Computed values

At the rev-vdW-DF2 level, the band of the bend of OH bonded to Si (mixed with the bend of OH bonded to Ga; the lower in wavenumber of 2 such; 2 modes per cell) at the reacting site before the step Ga-O-H* + HfCl4 → Ga-O-HfCl3* + HCl (earlier: GaMe3 binds at O-H and loses Me as CH4, then H2O replaces the grafted group's Me with OH, releasing CH4 (twice)) on SiO$_{2}$(101) (α-cristobalite, 4.9 single silanols/nm²) (1.6 nm² supercell) (remark: such values missed their lab check in r2SCAN+rVV10) shows a harmonic band position averaged over modes with intensities as weights of 853 cm-1.

At the rev-vdW-DF2 level, the band of the Si-N stretch of NH2 bonded to Si (one mode per cell) at the reacting site after the step NH3(g) → NH2* + H* (at the two atoms of one dimer (bare Si and bare Si)) on adsorbate-free Si(001)-(2x1) (2.4 nm² supercell) (remark: the product may have lower forms) shows an ω$_{harm}$ of 810 cm-1.

According to HSE06 at r²SCAN's lattice, Y substituting for Hf next to interstitial H in polar orthorhombic HfO$_{2}$ [Pca2$_{1}$, orthorhombic] (charge -2, C1 symmetry, local vibrational mode: the highest of 3) has a harmonic wavenumber for a supercell of 96 lattice sites with single-k-point sampling of 1495 cm-1.

At the rev-vdW-DF2 level, the band of the Al-O stretch of OH bonded to two Al and Hf (one mode per cell) at the reacting site after the step O-H* + HfI4 → O-HfI3* + HI on hydroxylated α-Al$_{2}$O$_{3}$(0001) slab bearing 15.3 bridging OH per square nanometer of surface (1.4 nm² supercell) (remark: such values missed their lab check in r2SCAN+rVV10; the product may have lower forms; less sure, as it couples to atoms that were held) shows an ω$_{harm}$ of 618 cm-1.